Simulation summary

## CaYPdCu [Amm2]
r2SCAN results
interband ε2 (0.5 eV): 48
interband ε2 (0.75 eV): 52
interband ε2 (1 eV): 35
interband ε2 (1.25 eV): 26
interband ε2 (1.5 eV): 18
interband ε2 (2 eV): 12

## Ni9IrGa2 [P4/mmm]
r2SCAN results
interband ε2 (0.5 eV): 71
interband ε2 (0.75 eV): 63
interband ε2 (1 eV): 60
interband ε2 (1.25 eV): 51
interband ε2 (1.5 eV): 41
interband ε2 (2 eV): 25

## Zr4NiGe [I422]
r2SCAN results
interband ε2 (0.5 eV): 96
interband ε2 (0.75 eV): 57
interband ε2 (1 eV): 43
interband ε2 (1.25 eV): 38
interband ε2 (1.5 eV): 32
interband ε2 (2 eV): 15

## omega-hafnium
r2SCAN results
interband ε2 (3 eV): 17
interband ε2 (5 eV): 7.9

## MnPt2Cu [I4/mmm]
r2SCAN results
interband ε2 (3 eV): 19
interband ε2 (5 eV): 5.9

## Sr3Cu2Ga4 [C2/m]
r2SCAN results
interband ε2 (3 eV): 8.3
interband ε2 (5 eV): 4.2

## V3Ru3Si2 [R3m]
r2SCAN results
interband ε2 (0.5 eV): 35
interband ε2 (0.75 eV): 23
interband ε2 (1 eV): 21
interband ε2 (1.25 eV): 22
interband ε2 (1.5 eV): 30
interband ε2 (2 eV): 29

## CaGa4Al [P6/mmm]
r2SCAN results
interband ε2 (0.5 eV): 87
interband ε2 (0.75 eV): 41
interband ε2 (1 eV): 42
interband ε2 (1.25 eV): 44
interband ε2 (1.5 eV): 30
interband ε2 (2 eV): 32

## Y8Ga3Se4S [R-3m]
r2SCAN results
interband ε2 (3 eV): 7.1
interband ε2 (5 eV): 6.1

## La6FeBi2 [Fm-3m]
r2SCAN+rVV10 results
interband ε2 (3 eV): 17
interband ε2 (5 eV): 8.3

## MnNi4Zn3 [R-3m]
r2SCAN results
interband ε2 (3 eV): 11
interband ε2 (5 eV): 6.8

## PdAg2Bi [F-43m]
r2SCAN results
interband ε2 (0.5 eV): 7.9
interband ε2 (0.75 eV): 23
interband ε2 (1 eV): 56
interband ε2 (1.25 eV): 21
interband ε2 (1.5 eV): 28
interband ε2 (2 eV): 21

## RhPdSb [P4/nmm]
r2SCAN results
interband ε2 (3 eV): 12
interband ε2 (5 eV): 5.6

## CuGeSe3 [P21/m]
r2SCAN+rVV10 results
interband ε2 (0.5 eV): 0.00
interband ε2 (0.75 eV): 0.00
interband ε2 (1 eV): 0.94
interband ε2 (1.25 eV): 4.2
interband ε2 (1.5 eV): 7.2
interband ε2 (2 eV): 7.5

## La2PdZn3 [Pmm2]
r2SCAN results
interband ε2 (3 eV): 7.2
interband ε2 (5 eV): 6.2

## CaNiCu11 [C2/m]
r2SCAN results
interband ε2 (3 eV): 9.4
interband ε2 (5 eV): 4.5

## Ca2Cu6Sb5 [I4/mmm]
r2SCAN results
interband ε2 (0.5 eV): 26
interband ε2 (0.75 eV): 14
interband ε2 (1 eV): 15
interband ε2 (1.25 eV): 16
interband ε2 (1.5 eV): 18
interband ε2 (2 eV): 19

## Ti2Ni [Fd-3m]
r2SCAN results
interband ε2 (0.5 eV): 74
interband ε2 (0.75 eV): 40
interband ε2 (1 eV): 34
interband ε2 (1.25 eV): 27
interband ε2 (1.5 eV): 25
interband ε2 (2 eV): 24

## Cu5Ga6 [Immm]
r2SCAN results
interband ε2 (3 eV): 7.9
interband ε2 (5 eV): 7.2

## Ba2Pd5In4 [Fmmm]
r2SCAN results
interband ε2 (3 eV): 8.5
interband ε2 (5 eV): 4.9

## Ta2Si [I4/mcm]
r2SCAN results
interband ε2 (3 eV): 19
interband ε2 (5 eV): 11

## Nb4C3P [P63/mmc]
r2SCAN results
interband ε2 (0.5 eV): 46
interband ε2 (0.75 eV): 41
interband ε2 (1 eV): 47
interband ε2 (1.25 eV): 46
interband ε2 (1.5 eV): 39
interband ε2 (2 eV): 28

## Ti3VRu2 [P4/mmm]
r2SCAN results
interband ε2 (3 eV): 25
interband ε2 (5 eV): 12

## BaCu2Zn [R3m]
r2SCAN results
interband ε2 (3 eV): 5.5
interband ε2 (5 eV): 4.0